Crystal, Space group, Case, Functional, Remark, Result
silver aluminium oxide, -, "(100)-oriented film, about 11 Å thick", HSE12+SOC, -, VBM depth below vacuum 6.5 eV
Sn₂TeSe₆, -, "neutral Sn antisite on the Se site (next to 1 Sn and 2 Te) in a sheet, 27-atom cell, from the pure elements", DFT (PBEsol), -, defect formation energy 0.9 eV
Au5Zn2Al2, C2/m, "(010) surface, 6.5 Å film", HSE06 hybrid DFT, doubtful: it includes the strain energy of another functional's geometry, surface energy 0.8 J m-2
Ga₂PtBa, R3̄m, -, DFT (PBEsol), -, average DOS within approximately ±0.2 eV of the Fermi level 0.796 states/eV per atom; average Fermi velocity 4.498 10⁵ m/s; polycrystalline shear modulus in the Voigt-Reuss-Hill approximation 28.64 GPa; aggregate Young's modulus Y (VRH) 75.24 GPa; C11 140.1 GPa; C12 65.14 GPa
InPd₅Sc₆, C2/m, "neutral vacant Pd site (site 1 of 3), 24-atom cell, from the pure elements", r2SCAN+SOC, doubtful: it includes the strain energy of another functional's geometry, defect formation energy 2.2 eV
Cu2ZnSnS4, I-42m, "Mn substituting for Sn, 1 in 4", r2SCAN meta-GGA, -, "cell parameter a 5.394 Å; unit cell dimension c 10.74 Å; ⟨d_NN⟩ (dopant site, 4-fold coordination) 2.331 Å; volume change per atom -1.428 %"
HfTi3Mo4N4, I4mm, -, r2SCAN meta-GGA, -, calculated density 8.661 g/cc; avg. NN distance r_NN 2.110 Å; cell parameter a 4.379 Å; unit cell dimension c 15.24 Å; average nearest-neighbor distance around Hf (CN = 5) 2.188 Å; average nearest-neighbor distance around Ti (CN = 5) 2.171 Å
ordered Mg₀.₂₅Zn₀.₇₅Rh, R3̄m, -, PET-MAD-S 1.6 (machine-learned potential), -, heat of formation -0.5 eV per atom